the reaction Ir(EtCp)(chd)(g) + 9/4 CH3OH(g) → Ir(s) + 13/2 C2H4(g) + 9/4 CO(g), chd: 1,3-cyclohexadiene by ωB97M-V with measured sublimation enthalpies (remark: this method missed its lab check) -> 298 K reaction enthalpy 3.74 eV
GaP, W-on-Ga substitution, most stable geometry for each charge state by HSE06 (remark: not checked against measurements) -> trace of the relaxation volume tensor for q = -1, EF at the VBM 1.1 Å^3, ΔV_rel (q = -1, EF = EC) 4.4 Å^3, dE_f/dε_∥ ((001) biaxial strain, tension positive, charge state -1, EF = E_VBM) -7 meV/%, formation energy change per unit tensile strain under [110] uniaxial stress, q = -1, EF at the valence band maximum -3 meV/%
native copper oxide modeled as Cu2O(100) with 5.6 bridging OH nm⁻², reaction O-H* + MoCl5 → O-MoCl4* + HCl at a full inhibitor layer of bis(dimethylamino)dimethylsilane (bound by SiMe2(NMe2)2 + H* → SiC4H12N* + C2H7N; 1.4 per nm²), surface cell area 1.43 nm², p = 10 Pa by transition-state theory on HSE06-D3(BJ)//r2SCAN+rVV10 (remark: not checked against measurements; an unconfirmed saddle; its electronic state is in doubt; with estimated vibrations) -> log10 of the site-normalised net rate (s⁻¹) at 250 °C, parallel reactions not considered 4.0, log10 of the site-normalised net rate (s⁻¹) at 400 °C, parallel reactions not considered 4.1, log10 of the site-normalised net rate (s⁻¹) at 550 °C, parallel reactions not considered 4.0
Cu in Fm-3m, free-standing (110) slab, 0.25 nm thick,, 2 monolayers, 300 K, transport along [001] by r2SCAN (remark: not checked against measurements) -> width-normalised ballistic conductance for a chemical potential shift of -0.2 eV 4.03 G₀/nm, width-normalised ballistic conductance for a chemical potential shift of -0.1 eV 4.25 G₀/nm, width-normalised ballistic conductance for a chemical potential shift of +0.1 eV 4.58 G₀/nm, width-normalised ballistic conductance for a chemical potential shift of +0.2 eV 4.73 G₀/nm